DFT results

MgSrPdAg (R3m) / GGA-PBEsol / atomic volume 23.9 A^3/atom
Ta2NbPt3Al6 (Cmmm) / GGA-PBEsol / atomic volume 15.3 A^3/atom
L10 MnAl, +1% strain applied along the [100] axis / r²SCAN / lowest optical-branch frequency at the BZ center (negative for an imaginary mode) 280.1 1/cm
GaAl3N3As (Pm, No. 6), +0.8% strain applied along the [100] axis / HSE / elastic strain energy 0.677 meV per atom / applied uniaxial stress (σ > 0 for tension) 2.087 GPa
LaAuAl6 (P4/mmm) / r²SCAN / ΔEf -0.43 eV per atom
Lu2Ga2P2SbAs (P2, No. 3) / GGA-PBEsol (remark: without LO-TO splitting) / highest phonon wavenumber at q = 0 (without LO–TO splitting) 358 1/cm
AgNCO (Cmcm, No. 63), biaxial ε∥ = +1.6%, (010) plane / r2SCAN+D4 / computed direct band gap 2.612 eV
Hf2Te (I4/mmm), on the lattice of Ti2Te / GGA-PBEsol / intrinsic resistivity at 300 K 17.0 μΩ·cm